DFT results

Calculations on P63/mmc YSF(0001) on Cmcm DyCl3(001) with r²SCAN+rVV10 with HSE06 band edges (remark: 4f levels left out) yield a valence-band offset (film minus the substrate) of 1.00 eV and a conduction-band offset (film minus the substrate) of -0.25 eV.
Calculations on a Cu2CdGeSe4(103) [I-42m]/Ba3P2O8(01-15) [R-3m] stack with r²SCAN+rVV10 yield a work of interfacial separation of 0.68 J/m², a shortest distance across the interface of 1.93 Å and an interface dipole potential of 1.52 eV.
Calculations on the junction between BaZrO3 and Pb0.5Sr0.5ZrO3 (substrate: BaZr0.25Hf0.75O3(001)) with a dielectric-dependent hybrid+SOC yield a valence-band offset (first layer minus the second layer) of -0.974 eV, a calculated Eg(first layer) of 5.208 eV and a calculated Eg(second layer) of 4.475 eV.
With r²SCAN+rVV10, we obtain for TiN(001)/Pd2Si(0001) a work of separation (WoS) of 1.89 J/m², an effective work of adhesion min(W_sep, 2γ_metal) of 1.89 J/m², a contact angle (CA) of 87 deg and a film–substrate separation of 1.78 Å.
With r²SCAN+rVV10 with dielectric-dependent hybrid r²SCAN band edges, we obtain for the ZnTe(110) [F-43m]/InAs(110) [F-43m] heterointerface, fit 2 (remark: this method missed its lab check) a valence-band offset (film minus the substrate) of -0.30 eV and a conduction-band offset (film minus the substrate) of 1.71 eV.
Calculations on Cmce BaSiN2(010) on Pnnm FeP2(010) with r²SCAN+rVV10 yield a work of interfacial separation of 0.80 J/m², a shortest distance across the interface of 3.31 Å and an interface dipole potential of -3.91 eV.
Calculations on Ru2B3 on GaN(0001) with r²SCAN with HSE06 band edges (remark: this method failed its lab check) yield a Schottky barrier height for electrons of 1.79 eV and a Schottky barrier height for holes of 1.36 eV.
Calculations on HfNi2Ga/AlGaN2(0001) with r²SCAN with HSE06 band edges (remark: this method failed its lab check) yield a Schottky barrier height for electrons of 1.17 eV and a Schottky barrier height for holes of 3.01 eV.
With r²SCAN+rVV10 with HSE06 band edges, we obtain for I4/mcm TiSb2(110) on P63mc AlN(11-20) (remark: this method failed a lab check: a barrier's change between two metals on one substrate) a Schottky barrier height for electrons of 2.64 eV and a Schottky barrier height for holes of 3.00 eV.
Calculations on P-62m TaN(10-10) on P-1 Ca2V2O7(001) with r²SCAN+rVV10 with HSE06 band edges (remark: this method failed a lab check: a barrier's change between two metals on one substrate) yield a Schottky barrier height for electrons of 0.65 eV and a Schottky barrier height for holes of 3.86 eV.
With r²SCAN+rVV10, we obtain for a ScSi(010) [Cmcm]/InS(100) [Pnnm] stack (remark: this method failed a lab check: work of separation) a work of interfacial separation of 1.61 J/m².
Calculations on Pm-3m SrZrO3(110) on P41212 SiO2(100) with r²SCAN+rVV10 yield a shortest distance across the interface of 1.60 Å and an interface dipole potential of -3.08 eV.
With r²SCAN+rVV10 with HSE06 band edges, we obtain for Pd(111)/BaO(001) a Schottky barrier height for electrons of 1.95 eV.
Calculations on Cu3Au(111)/Sr-terminated SrHfO3(010) with r²SCAN+rVV10 with HSE06 band edges yield a Schottky barrier height for electrons of 2.65 eV.
With r²SCAN+rVV10 with HSE06 band edges, we obtain for I41/a SrMoO4(112) on Pnma YF3(101) a valence-band offset (film minus the substrate) of 2.15 eV and a conduction-band offset (film minus the substrate) of -2.98 eV.
Calculations on the interface between crystalline Ta3ZrC4 and a-ZrO2, interfacial oxygen 2 nm⁻² with DFT (r2SCAN) (remark: a learned potential made the glass) yield a work function Φ of the detached electrode of 5.366 eV and a W_sep (unrelaxed) of 4.169 J/m².
With r²SCAN with hybrid band edges, we obtain for an a-HfO1.71N0.19 gate dielectric on GaN (remark: a learned potential made the glass) a hole injection barrier of 0.458 eV.
Calculations on Fm-3m Ca(100) on Cmcm SnSe(010) with r²SCAN+rVV10 (remark: this method failed a lab check: work of separation) yield a work of interfacial separation of 2.30 J/m².
With r²SCAN+rVV10, we obtain for a MoB(001) [I41/amd]/CdSe(10-10) [P63mc] stack a shortest distance across the interface of 2.13 Å and an interface dipole potential of -0.16 eV.
With r²SCAN with hybrid band edges, we obtain for an a-Ta0.6Sc0.4O2.1 gate dielectric on single-layer MoS2 (remark: a learned potential made the glass; this method failed its lab check) an electron injection barrier of 1.823 eV and a hole injection barrier of 1.975 eV.
With DFT (r2SCAN), we obtain for crystalline Zr3AlC4 on amorphous ZrO2 with 7 O/nm² between them (remark: a learned potential made the glass) a work function Φ of the detached electrode of 5.091 eV.
Calculations on Nb3Sn/InAs(100) with r²SCAN with HSE06 band edges (remark: this method failed its lab check) yield a Schottky barrier height for electrons of -0.33 eV and a Schottky barrier height for holes of 0.58 eV.
With r²SCAN with HSE06 band edges, we obtain for K on ZnTe(110) (remark: this method failed a lab check: a barrier's change between two contacts on one III–V crystal; this method failed a lab check: a barrier's change between two nitrides or other such compounds on Si or Ge) a Schottky barrier height for electrons of 1.54 eV and a Schottky barrier height for holes of 0.42 eV.
With r²SCAN+rVV10 with HSE06 band edges, we obtain for the ZrSe2(0001) [P-3m1]/MgAl2Se4(0001) [R-3m] heterointerface a valence-band offset (film minus the substrate) of -0.46 eV and a conduction-band offset (film minus the substrate) of -1.57 eV.
Calculations on the junction between In0.25Al0.375Ga0.375P and Ga0.9375Al0.0625P (substrate: GaP(001)) with HSE06+SOC yield a conduction-band offset (second layer minus the first layer) of 0.271 eV, a valence-band offset (first layer minus the second layer) of -0.057 eV, a calculated Eg(first layer) of 2.011 eV and a calculated Eg(second layer) of 2.225 eV.
With r²SCAN+rVV10, we obtain for Co(0001) on MgTiO3(0001) (ilmenite structure) a film–substrate separation of 2.28 Å.
Calculations on C in place of Ge at the interface of NiGe(212) on Ge(001) (0.78×10¹⁴ per cm²) with DFT (r2SCAN) (remark: another sort of site lies lower; the Fermi level reaches a band edge; an idealized interface; this method failed its lab check) yield an electron Schottky barrier height shift, doped minus undoped of 0.01 eV.
With a dielectric-dependent hybrid+SOC, we obtain for the junction between β-Ga1.75Al0.25O3 and β-AlGaO3 (substrate: β-Ga1.75Al0.25O3(010)) (remark: this method failed a lab check: barrier for holes) a valence-band offset (first layer minus the second layer) of 0.044 eV.
Calculations on P63/mmc Ta3AlC2(0001) on Cmcm ZrTe5(010) with r²SCAN+rVV10 yield a work of interfacial separation of 2.09 J/m², a shortest distance across the interface of 2.68 Å and a junction contact potential of 0.58 eV.
With r²SCAN+rVV10, we obtain for Ni(111)/WC-terminated W2C(110) a film–substrate separation of 1.40 Å.
With r²SCAN+rVV10, we obtain for a MgAu(111) [Pm-3m]/FeSn(0001) [P6/mmm] stack a work of interfacial separation of 2.26 J/m², a shortest distance across the interface of 2.62 Å and a junction contact potential of -0.42 eV.
With r²SCAN with hybrid band edges, we obtain for an a-Al0.8Hf0.2O1.6 gate dielectric on single-layer MoSe2 (remark: a learned potential made the glass; this method failed its lab check) an electron injection barrier of 2.006 eV and a hole injection barrier of 3.273 eV.